Simulation summary

non-crystalline InGaZnO$_{4}$, O atom (bonded to 1 In, 1 Ga and 1 Zn; 2.87 Å from the defect) at an O vacancy holding one H (charge -1; as H on metal; the missing O was bonded to 1 In, 1 Ga and 1 Zn; nearest metals Ga at 1.7 Å, Zn at 1.7 Å, In at 2.4 Å, Ga at 2.6 Å and In at 2.9 Å)
functional: HSE06 on r2SCAN geometries
remark: such values missed their lab check; a learned potential made the glass; it may ionize in a larger cell; metals trap two of the electrons, and in HSE06 such forms are almost never as stable as charge +1
¹⁷O NMR quadrupolar coupling parameter C_Q: 4.77 MHz